Computed values

Q: What does a mean-field microkinetic model on rev-vdW-DF2 (worse than guessing on published processes) give for thermal ALD of Rh on Rh(111) using CpRh(butadiene) followed by HCOOH (doses: 10 Pa for 2 s then 100 Pa for 10 s, with 5 s purges) (remark: this model missed its lab check; the precursor already loosens a ligand as it lands; the model has no sink for the precursor's carbon, so any that stays limits growth; no growth of Rh, with solid C favoured; that may be false, as this functional puts deposition too far uphill)?
A: The net Rh GPC at 400 °C is 0.061 atoms/nm².